LaIr2GaSi [I4mm] was studied in PET-OMat-S (machine-learned potential), where its formation energy equals -0.91 eV per atom.